formula, symmetry, system, theory, remark, highest zone-center phonon frequency [cm⁻¹]
Na2ThSb2, "P-3m1, no. 164", -, DFT-r2SCAN, without LO-TO splitting, 177
V5Pt, "Cmmm, no. 65", using the Ta5Pt cell parameters, MACE-MPA-0 (machine-learned potential), without LO-TO splitting, 125
Ag4SiGeTe6, "Cm, no. 8", -, DFT-PBEsol, without LO-TO splitting, 345
In4S2Te3Se, "P1, no. 1", -1% isotropic strain within the (010) plane, DFT-r2SCAN, without LO-TO splitting, 337